Computed values

When the gas-phase dissociative ionization e⁻ + Bi(SH)2 → Bi(SH)⁺ + SH + 2 e⁻ is calculated with CCSD(T)//ωB97X-D3(BJ) (remark: not checked against measurements), the thermochemical threshold at 0 K is 9.65 eV. We ran PBEsol on rescaled r²SCAN geometries on the V_Ta–F complex in TaSi2 in P6222, hexagonal (Ta vacancy creation plus F insertion beside 2 Si, chemical potentials set by F2 gas and pure tantalum) (remark: not checked against measurements) and found that its solution energy E_sol excluding zero-point energy is 1.86 eV and its solution energy E_sol with r²SCAN ZPE is 1.88 eV. We ran r2SCAN on the perfect screw dislocation in InAs in F-43m (Burgers vector 1/2⟨110⟩, line along ⟨110⟩, core structure: glide set, reconstructed with a double period, dipole array with cores 21 Å apart) (remark: not checked against measurements) and found that its minimum bond angle in the dislocation core is 91 degrees, its maximum bond angle at the dislocation core is 128 degrees, its minimum Voronoi atomic volume deviation from the bulk value in the core region is -3.9 % and its upper limit of the per-atom Voronoi volume change with respect to the perfect crystal, core region is 8.8 %. When a regular Si-Si bond near the interface of Si4O5N2 on Si(001) (0.1 Å into the amorphous Si4O5N2 from interface 2, total charge 0, reaction: Si-Si + HF → Si-F + H-Si) is calculated with r²SCAN + transition-state theory with a kT/h prefactor (remark: one path at one site in one model; the reactants have a lower arrangement; not checked against measurements), the log10 of the zero-point-energy-corrected forward reaction frequency in Hz (s⁻¹) at 125 °C is -3.1 and the log10 of the zero-point-energy-corrected forward reaction frequency in Hz (s⁻¹) at 400 °C is 3.7. We ran LDA on Ca and Zr co-doped wurtzite GaN (16.7% and 16.7% of cation sites, respectively) (zero stress, single Ga32Ca8Zr8N48 SQS, homogeneous polarization switching via the nonpolar h-BN-like phase) (remark: the same calculation in r2SCAN+rVV10 missed its lab check; real films switch at far lower fields) and found that its theoretical intrinsic coercivity from the steepest slope of the polarization-reversal path, forward is 20.0 MV/cm and its theoretical intrinsic coercivity from the steepest slope of the polarization-reversal path, backward is 20.5 MV/cm. When the gas-phase ion-pair formation e⁻ + EtOH → OEt⁺ (rearranged) + H⁻ + e⁻ (parent molecule: ethanol) is calculated with ωB97M-V//ωB97X-D3(BJ) (remark: not checked against measurements), the thermochemical threshold at 0 K is 9.83 eV. We ran ωB97M(2)//PBE0-D3(BJ) on the gas-phase reaction SiH3(NEt2) + H2O → SiH2(NEt2)(OH) + H2 (remark: not checked against measurements; the barrier from the reactants' complex may be much higher) and found that its HTS − ΣH(separated reactants) at 298 K, one step is 128.6 kJ mol⁻¹. We ran HSE06 on r²SCAN+rVV10 geometries on N-doped monoclinic Hf0.5Zr0.5O2 (P21/c) with N on 6.25% of anion sites and charge-compensating vacancies on 3.12% of O sites (fully relaxed, single Hf16Zr16O58N4 SQS) (remark: not checked against measurements) and found that its calculated energy band gap (counting any defect levels) is 4.5 eV. When an O atom (bonded to 2 In and 1 Ga; to 2 In, 1 Ga and 1 Zn without the defect; 3.15 Å from the defect) at interstitial H (charge -1; as a hydroxyl; nearest metals In at 2.6 Å, In at 2.7 Å, Zn at 2.8 Å, Ga at 2.8 Å and Zn at 3.2 Å) in amorphous multicomponent oxide with In, Ga and Zn cations in a mole ratio of 2:1:1 is calculated with r2SCAN (remark: such values missed their lab check; a learned potential made the glass; it may ionize in a larger cell; metals trap two of the electrons, and in HSE06 such forms are almost never as stable as charge +1; the sign means little, as η is near 1), the electric quadrupole coupling constant C_Q of the O-17 nucleus is 4.21 MHz and the asymmetry parameter of the nuclear quadrupole interaction is 0.98. We ran optB88-vdW on rev-vdW-DF2 geometries on an ordered monolayer of the carboxylic acid C5H10O2 (R-COOH → RCOO* + H*, R = butyl, H* on a surface anion) on bare α-Al2O3(0001) (3.41 molecules per nm², 2 per cell) (remark: not checked against measurements; a surface atom has sunk, which raises the work function, and another form may be as low) and found that its grafting energy per molecule from the vapour onto the ungrafted surface (favourable when negative) is -2.73 eV. We ran r²SCAN+rVV10 on polar orthorhombic (Pca21) ZrO2 with Al on 6.25% of the cation sites and Ta on 6.25% of the cation sites ((001) film at -2% biaxial strain, one quasi-random Zr28Al2Ta2O64 cell, single domain, axis 1 the long one and 3 along the polarization as counted from fluorite) (remark: not checked against measurements) and found that its stiffness coefficient C11 is 424 GPa, its stiffness coefficient C22 is 385 GPa, its stiffness coefficient C33 is 397 GPa, its stiffness coefficient C23 is 148 GPa, its stiffness coefficient C13 is 127 GPa and its stiffness coefficient C12 is 183 GPa. When a vacancy of O next to a vacancy of O in α-quartz SiO2 in P3221 (charge +1, spin 1/2, about C1 symmetry, nucleus: O with 2 Si at 1.61 to 1.64 Å, 3.35 Å from the atom with the most spin) is calculated with HSE06 (remark: this charge is never the stable one), the p-projected spin magnetization within the atom's PAW sphere is 0.019 electrons. We ran rev-vdW-DF2 on surface-bound AlHI on aluminum-terminated RuAl(100) (remark: this method missed its lab check) and found that its E_f relative to Al(s) and HI(g) is -1.94 eV. We ran B2GP-PLYP-D3(BJ)//ωB97X-D3(BJ) on the gas-phase dissociative ionization e⁻ + GaCl2(NMe3) → GaCl(NMe3)⁺ + Cl + 2 e⁻ (remark: not checked against measurements) and found that its thermochemical threshold at 0 K is 10.26 eV. We ran PBEsol ΔSCF on r²SCAN+rVV10 geometries on a surface Cu atom (bonded to 9 Cu, and to P of the adsorbate; 0.1 Å above the adsorbate-free surface's top heavy atom) beside intact adsorbed PMe3 on bare Cu(111) slab (coverage = 1.14/nm2) (remark: its lab check passed, but had no case like this) and found that its Cu 2p3/2 core-level binding energy (CLBE, Fermi-level reference, aligned to one measured peak) is 933.10 eV and its Cu 2p3/2 core-level shift with respect to the substrate line is 0.29 eV. When the gas-phase reaction TaEt5 + H2O → TaEt4(OH) + C2H6 is calculated with ωB97M(2)//PBE0-D3(BJ) (remark: not checked against measurements), the reaction enthalpy change, ΔH_rxn (298 K) is -170.2 kJ mol⁻¹. When the reaction Ru(chd)(CO)3 → C9H7O3Ru* + H* (by C-H scission; Ru(chd)(CO)3 = tricarbonyl(1,3-cyclohexadiene)ruthenium) at a full inhibitor layer of butanal (bound by butanal → C4H7O* + ½ H2; 3.8 per nm²) on Ru(0001) (clean surface) (1.57 nm² surface unit cell) is calculated with r²SCAN+rVV10 (remark: the inhibitors move aside, over an unknown barrier), the interatomic distance between the reacting carbon and hydrogen atoms at the transition state is 1.68 Å, the interatomic distance between the reacting hydrogen and ruthenium atoms at the transition state is 2.13 Å and the interatomic distance between the reacting carbon and ruthenium atoms at the transition state is 3.23 Å. When the reaction MoO2(acac)2 → MoO(acac)2* + O* (MoO2(acac)2 = bis(acetylacetonato)dioxomolybdenum) at a full inhibitor layer of aniline (bound by aniline → C6H6N* + ½ H2; 2.6 per nm²) on Mo(110) (clean surface) (1.54 nm² surface unit cell) is calculated with rev-vdW-DF2//r²SCAN+rVV10 (remark: not checked against measurements), the reaction energy from the separated reactants to the adsorbed products is -1.39 eV. We ran LAK on B2 ScPt in Pm-3m, cubic (relaxed using the r2SCAN functional) (remark: the lattice has imaginary phonons at 295 K in one or more functionals) and found that its ρ₀ × λ, isotropic constant electron mean free path is 7.47 ×10⁻¹⁶ Ω m². When polar o-HfO2 with 3.12% of the cations replaced by Te (fully relaxed, one Hf31TeO64 SQS, uniform shift-across (SA) switching path through Pbcm, O passing through the cation planes) is calculated with PBEsol (remark: not checked against measurements), the switching barrier Eb is 173.3 meV per formula unit, the total energy change on polarization reversal with the dopant configuration frozen is 0.0 meV per formula unit and the spontaneous polarization Ps (half the switched charge along c) is 69.4 μC cm⁻². We ran HSE06 on interstitial O in amorphous In-Ga-Zn oxide (In:Ga:Zn = 1:1:2) (at a site where it rests at charge 0 as a peroxide ion, with O bonded to Zn at 2.01 Å, In at 2.17 Å, and O bonded to Zn at 1.97 Å, In at 2.29 Å, Fermi level at the conduction band minimum, against ½O2) (remark: a learned potential made the glass; not checked against measurements, and a related check on crystals missed; a single hole may be bound too weakly; one site in one model; includes a lasting rearrangement of the glass) and found that its energy of formation for charge state -1 is -0.05 eV. When interstitially incorporated Mo in amorphous Si4O5N2 (charge state +1, averaged over cells) is calculated with r²SCAN+rVV10 on r²SCAN geometries (remark: not checked against measurements; a learned potential made the glass; a saddle is unconfirmed; an electronic state is unsure), the migration energy barrier to a distance of 10 Å, referenced to the lowest site is 2.45 eV. When the gas-phase reaction TiCp2(OEt)2 → TiCp2(OEt) + OEt is calculated with a collision-limit estimate on ωB97M(2)//PBE0-D3(BJ) (remark: not checked against measurements), the upper bound on log10(k∞/s⁻¹) at 200 °C is -11.7, the upper bound on log10(k∞/s⁻¹) at 300 °C is -6.0 and the upper bound on log10(k∞/s⁻¹) at 400 °C is -2.0. We ran r²SCAN+rVV10//PBE0-D3(BJ) on the gas-phase reaction Al(C2H5)I2 → AlHI2 + C2H4 (remark: the same calculation in ωB97M-V missed its lab check on main-group barriers; the saddle lies below the separated products) and found that its enthalpy of activation at 298 K for a single step is 130.2 kJ mol⁻¹.